Computed values

At the TASK level, a Ge vacancy near the SiO$_2$/Si$_{0.5}$Ge$_{0.5}$(001) interface (Si$_{0.5}$Ge$_{0.5}$ strained to Si) (at a depth of 2.0 Å in the Si$_{0.5}$Ge$_{0.5}$ from interface 2, with 1 Ge + 3 Si as nearest neighbors) (remark: one site in one model; one charge is only metastable; the defect moves or rebonds away from this site; includes a wider rearrangement of the stack; its rebonding leaves an atom further out short of a bond; not converged with the cell's size; the same calculation in HSE06 missed its lab check) shows a (0/-3) charge transition level above the VBM of Si$_{0.5}$Ge$_{0.5}$ of 0.73 eV.

According to PW6B95-D3(BJ)//ωB97X-D3(BJ), the product complex of the gas-phase protolysis Ta(N(CH3)2)5 + CH3CH(CH3)OH → Ta(CH3CH(CH3)O)(N(CH3)2)4 + HN(CH3)2 (in the singlet electronic state) (remark: not checked against measurements) has a H(298 K) − ΣH(free reactants, 298 K) of -115.6 kJ mol⁻¹.

According to ωB97M-V/C-PCM//B3LYP-D4, the reaction of SiF$_3$(SiF$_3$) with H$_2$O$_2$ in water to give SiF$_3$(OSiF$_3$) and H$_2$O (pure water as a continuum only, non-dissociated solutes at 1 mol/L) (remark: checked against only a few measurements) has a Gibbs free energy of reaction at 25 °C of -585.2 kJ mol⁻¹.

According to r2SCAN+rVV10//rev-vdW-DF2, MoCp2Cl2 adsorbed on Mo(110) precovered with 1.7 (Cp) per nm² (1.75 nm² of surface per periodic cell) (remark: the same calculation in rev-vdW-DF2 missed its lab check on clean surfaces; an adsorbed state may be short-lived) has an adsorption energy ΔE$_{ads}$ (exothermic negative) of -3.06 eV.

At the r2SCAN+rVV10 level, Re6 adsorbed on single-layer 1T-PtSe$_2$ (energetically preferred 3D or upright adsorption geometry) shows a smallest Re-Re separation within the cluster of 2.41 Å, a shortest bond length to surface Se of 2.54 Å, a net atomic charge summed over the cluster, Bader method of 1.76 e, a Hirshfeld net spin population N↑ − N↓ of the cluster of 0.0 Bohr magnetons and an adhesion energy relative to the free cluster frozen in its supported geometry (positive = bound) of 7.13 eV.

According to DFT (r2SCAN), interstitial O near the interface of amorphous Al2O3 on amorphous InGa3Zn2O8 (6.9 Å into the amorphous InGa3Zn2O8 from interface 2, bonded to 2 O at charge +2, bonded to 1 Ga + 2 In at charge -2) (remark: one site in one model; the same calculation in HSE06 missed its lab check) has a (+2/+1) charge transition level above the a-InGa$_3$Zn$_2$O$_8$ VBM of 0.22 eV and a (+1/0) charge transition level above the a-InGa$_3$Zn$_2$O$_8$ VBM of 0.72 eV.

According to RPBE//rev-vdW-DF2, the AlH(CH$_3$) adsorbate on the Al termination of Al$_3$Ta(110) with an existing N(CH$_3$)$_2$ adlayer (3.6 N(CH$_3$)$_2$ nm⁻²) (1.4 nm² of surface per periodic cell) (remark: the same calculation in rev-vdW-DF2 missed its lab check on clean surfaces; an adsorbed state may be short-lived) has a formation energy relative to Al(s) and CH$_4$(g) of 0.39 eV and a change in adsorption energy relative to the clean surface (positive = weaker binding) of 0.01 eV.

According to LAK on r2SCAN geometries, an O atom (bonded to 4 In at 2.18 to 2.31 Å) in amorphous In-Ga mixed oxide with a molar In-to-Ga ratio of 1:2 (defect-free, melt-quenched sample 8) (remark: such values missed their lab check; a learned potential made the glass) has a ¹⁷O quadrupolar coupling constant C_Q of 4.39 MHz.

At the r2SCAN+rVV10 level, a V_S–F complex near the a-HfO$_2$/1L-MoS$_2$ interface (1.5 Å inside the MoS$_2$ monolayer, measured from interface 1) (remark: one site in one model; a nearby site is lower; a lower state of another sort isn't counted; a broken-symmetry spin state; not checked against measurements) shows a binding energy (positive if bound) relative to interstitial F 0.3 Å into the monolayer MoS2 (Fermi level at the CBM of monolayer MoS2) of -0.92 eV.

At the optB88-vdW//rev-vdW-DF2 level, the reaction IrCp(CO)2* → IrCp(CO)* + CO* on Ir(111) precovered with 1.2 (Cp) per nm² (1.61 nm² cell) (remark: the same calculation in rev-vdW-DF2 missed its lab check on clean surfaces' barriers) shows a transition-state energy referenced to the vapor-phase reactant of -2.89 eV.

At the HSE06 + one-dimensional multiphonon theory level, Cu on Hf's site in HfSiO4 (I41/amd) (net spin 4 μB at charge +1 and 3 μB at charge 0) (remark: the same atoms are lower as another defect; the spin is unsure; the carrier changes its orbital on the way; a real capture probably passes through an excited state; from an extrapolated curve; such values missed their lab check badly, and real capture can be far faster) shows a hole capture cross section by direct multiphonon emission at room temperature for the defect in charge state 0 of 4.3e-16 cm², a hole capture cross section by direct multiphonon emission at 150 K for the defect in charge state 0 of 1.6e-16 cm², a hole capture cross section by direct multiphonon emission at 450 K for the defect in charge state 0 of 7.1e-16 cm², a nonradiative hole capture coefficient at room temperature, direct multiphonon emission, for a centre initially in charge state 0 of 2.6e-09 cm³/s and an activation energy of the hole capture cross section near 300 K for charge state 0 of 0.04 eV.

According to LAK + defect scattering theory, the nitrogen interstitial next to an aluminum-site vacancy (N$_{\mathrm{i}}$–V$_{\mathrm{Al}}$) in Al$_4$Ca (I4/mmm) (vacancy on the 4e Al site, in a hole beside the vacant site) (remark: not checked against measurements; less reliable, as a host atom has left its site) has an average residual resistivity per at.% over crystal directions, dilute limit of 46.9 μΩ cm per at.%.

According to r2SCAN on HSE06 geometries, calcium substituting for gallium next to fluorine substituting for oxygen (CaGa–FO) in β-Ga$_2$O$_3$ (C2/m) (charge +1, spin 1/2, on the O site with 3 Ga at a mean 1.91 Å and the Ga site with 6 O at a mean 2.00 Å, about C1 symmetry, nucleus: F with 2 Ga at 1.90 to 2.18 Å and 1 Ca at 2.24 Å, part of the defect, 3.58 Å from the atom with the most spin) (remark: in a test radical the isotropic part was over 25% off the all-electron value) has an isotropic ¹⁹F hyperfine coupling constant of -0.46 MHz and an anisotropic hf coupling A$_{aniso}$ of ¹⁹F (A∥ = A$_{iso}$ + 2A_aniso) of 0.98 MHz.

At the DFT (r2SCAN) level, nitrogen substituting for oxygen (NO) in cubic Y$_2$O$_3$ (spin magnetic moments of 1 and 0 μB in charge states 0 and -1, respectively) (remark: such barriers missed their lab check, and real ones can be far lower) shows a classical barrier for electron capture at charge state 0 (configuration-coordinate diagram) of 0.96 eV and an E$_b$ (Marcus), electron capture, q = 0 of 0.99 eV.

At the G0W0@ωB97X-D3(BJ)//ωB97X-D3(BJ) level, gaseous NiCl2(thf) (name: dichloro(tetrahydrofuran)nickel) (remark: not checked against measurements) shows a BE of occupied level 25 (levels counted from the highest, degeneracies grouped) of 15.3 eV, a BE of occupied level 26 (levels counted from the highest, degeneracies grouped) of 15.3 eV, a BE of occupied level 27 (levels counted from the highest, degeneracies grouped) of 15.3 eV, a BE of occupied level 28 (levels counted from the highest, degeneracies grouped) of 15.4 eV, a BE of occupied level 29 (levels counted from the highest, degeneracies grouped) of 16.0 eV and a BE of occupied level 30 (levels counted from the highest, degeneracies grouped) of 16.1 eV.

At the rev-vdW-DF2//r2SCAN+rVV10 level, the reaction O-H* + O-Sn(OMe)3* → (O)2Sn(OMe)2* + MeOH (later ligand exchange; following O-H* + Sn(OMe)4 → O-Sn(OMe)3* + MeOH; the grafted Sn is bonded to one O and one OH of the surface) on hydroxylated rutile-SnO$_2$(110) carrying 4.7 terminal OH nm⁻² and 4.7 bridging OH nm⁻² (cell cross-section 1.29 nm² parallel to the surface) (remark: r2SCAN+rVV10 missed its lab check on barriers; a lower path may exist; sensitive to the slab's thickness; the starting surface has a lower form) shows a forward activation energy of 0.46 eV, a backward barrier from the adsorbed products of 0.33 eV and an overall energy barrier including desorption (largest rise from any state to a later one) of 0.89 eV.